Simulation summary

5-atom Cu cluster on α-SiO2(101) (cristobalite) with a surface Cl density of 4.9 nm⁻², without surface reaction by r2SCAN+rVV10 (remark: this method missed its lab check; the flat form isn't level) => energy of the heaped or upright form less the flat-lying form -0.41 eV
cluster of 2 Ni atoms on a MoS2 monolayer, without surface reaction by r2SCAN+rVV10 (remark: this method missed its lab check) => energy of the heaped or upright form less the flat-lying form 1.69 eV
a 6-atom In cluster on bare α-Al2O3(0001), unreacted with the surface by GGA-PBEsol (remark: the same calculation in r2SCAN+rVV10 missed its lab check; the flat form isn't level) => energy of the heaped or upright form less the flat-lying form -0.21 eV
cluster of 4 Ag atoms on a single layer of 1T-HfS2, without surface reaction by GGA-PBEsol (remark: the same calculation in r2SCAN+rVV10 missed its lab check) => energy of the heaped or upright form less the flat-lying form -0.75 eV